According to PET-OMat-S (machine-learned potential), neutral V(Ga) (site 1 of 2) in monoclinic gallium sesquiselenide (30-atom cell, Ga-rich) has an E_form of 2.72 eV.
At the MACE-MPA-0 (machine-learned potential) level, YCoNi4 (space group Cmmm) shows an average volume per atom of 13.7 Å³ per atom.
According to PBEsol, Ge(Ga) in a sheet of GaInS2 (11.1% Ge) has a calculated max. energy gap near E_F of 1.202 eV and a calculated gap between the highest occupied and lowest unoccupied levels of 0.000 eV.
At the PBEsol level, HfPtSSe3 (space group Cm) (remark: doubtful: the gap is so narrow that the bands may be inverted) shows a hole effective mass (harmonic mean over directions) of 0.530 m_0.
At the r2SCAN level, a (11-20)-oriented surface of InKS2 (space group R-3m) (7.9 Å film) shows a conduction band minimum below the vacuum level of 2.49 eV.
According to r2SCAN, a (11-20)-oriented surface of AlB2Ga2P5 (space group R3m) (7.2 Å film) has a calculated smallest direct gap of 1.362 eV.
According to PBEsol, a (010)-oriented surface of nickel monosilicide (space group Pmmn) (16.3 Å film) has a specific surface energy of 1.91 J/m2.
According to PBE, a (010)-oriented surface of Cs4F5Rb (space group C2/m) (8.5 Å film) has an E_vac − E_VBM of 5.15 eV.
According to PBEsol, NiAl6 (space group R-3m) has a density of states N(E) averaged over approximately E_F ± 0.2 eV of 0.394 states/eV per atom.
According to r2SCAN, a (001)-oriented surface of Ag2Li (space group P2/m) (20.2 Å film) has a vacuum work function of 3.34 eV.
At the PBEsol level, neutral V(Zr) in As4HfZr (space group Pmn2_1) (24-atom cell) shows an average displacement of first-nearest-neighbor atoms away from the defect site of -0.033 angstrom and a maximum host-atom displacement of 0.202 angstrom.
At the PBE level, GeSi (space group Pm) shows a calculated VBM–CBM gap of 0.48 eV. In the lab, Si0.5Ge0.5 (alloy, amorphous) shows an optical gap of 1.43 eV (film, hydrogenated a-Si,Ge:H, about 50 at.% Ge, magnetron sputtered, Tauc plot).